Calculations on gaseous Rh(acac)2 (name: bis(acetylacetonato)rhodium) with G0W0@ωB97X-D3(BJ)//ωB97X-D3(BJ) (remark: not checked against measurements) yield an ionization energy of occupied level 31, counted from the highest, degenerate levels grouped of 31.3 eV.

Calculations on gaseous MoOCl(NEt2) (name: chloro(diethylamido)oxomolybdenum) with G0W0@ωB97X-D3(BJ)//ωB97X-D3(BJ) (remark: not checked against measurements; a ground state's spin is unsure) yield an ionization energy of occupied level 31, counted from the highest, degenerate levels grouped of 28.0 eV.